Calculated properties

[LC-ωPBE-D3(BJ)/SMD//B3LYP-D4] aqueous-phase scission of the aluminum–arsenic bond in Al(OH)2(H2O)-AsH2 (a molecular model for AlAs) by H3PO4, plus 3 explicit H2O, etchant conc. 1 M, proceeding directly with no adduct on a path other than the lowest found (remark: this method missed its lab check; the metal has fewer neighbors than in many solids, so may react far more easily than its film; the metal may hold too few waters; ωB97M-V's barriers on metals are below measured ones): largest free energy barrier at 25 °C measured from the reactants or any preceding minimum = 33.4 kJ/mol
[ωB97M-V/SMD//B3LYP-D4] aqueous cleavage of the Si-O bond of Si(OH)3-OAs(OH)2 (a cluster model of arsenic-doped oxide) by F⁻ with NH4⁺, microsolvated by 3 additional H2O, c(preassociated etchant) = 1 mol/L, associative path (remark: this method missed its lab check): largest free energy barrier at 25 °C measured from the reactants or any preceding minimum = 46.5 kJ/mol, log10 of the Eyring rate constant per bond (s⁻¹) at 25 °C and 1 M preassociated etchant = 4.6